Computed values

Calculations on R3m InGaZnO4 with 25% of the In atoms replaced by Pb (3.1×10²¹ cm⁻³) (crystalline, separate Ga and Zn layers, periodic dopants (q = 0), undoped r2SCAN cell, w/o SOC) with LAK on r²SCAN geometries (remark: not checked against measurements; its carriers are neither clearly free nor bound) yield a calculated mean energy of the majority-spin Pb s level in the gap (above the valence band edge) of 1.67 eV, a calculated bottom of the majority-spin Pb s level in the gap (above the valence band edge) of 0.81 eV, a calculated top of the majority-spin Pb s level in the gap (above the valence band edge) of 1.94 eV, a filling of the majority-spin Pb s level in the gap of 81 % and a share on Pb of the majority-spin Pb s level in the gap of 36 %.